First-principles data

Formula & Case & Theory & Remark & In 3d binding energy relative to the average for indium in the defect-free film [eV] \\
\hline
non-crystalline InGaZnO4 & In atom (neighbours O at 2.07, 2.07, 2.10, 2.12 and 2.48 Å; nearest metal In at 2.98 Å; 2.34 Å from the defect) at interstitial H (charge +1; as a hydroxyl; nearest metals In at 2.3 Å, Ga at 2.4 Å, In at 2.5 Å, Ga at 2.6 Å and Ga at 2.9 Å) & HSE06 ΔSCF on r2SCAN geometries & not checked against measurements; a learned potential made the glass; without the cell's charged background, about 0.2 eV higher per unit of positive charge & 0.29 \\